DFT results

Within r2SCAN, F-43m 3C-SiC with 1.56% V occupancy of the Si site (7.6×10²⁰ cm⁻³) (ordered neutral dopants, r2SCAN lattice parameters of the pristine host, site symmetry -42m) (remark: not checked against measurements; another form is close in energy, and other methods may prefer it) is found to have a mean nearest-neighbour distance of vanadium of 1.965 angstrom, a V off-center displacement of 0.00 angstrom, a total magnetic moment per dopant of 1 Bohr magnetons, a mean nearest-neighbour distance at the substitution site in the pristine host of 1.887 angstrom, an average linear lattice strain if the cell were allowed to relax of 0.099 % and a linear lattice strain per unit dopant concentration of 1.31 Å^3.